Formula, Symmetry, Method, Result
PdSiSe, "Pca21, no. 29", "r2SCAN, of the electrons alone, at long wavelengths", birefringence 0.125; refr. index 4.651
TlCuBe2Te4, "I-42m, no. 121", r²SCAN, magnetic moment 0.00 μB/atom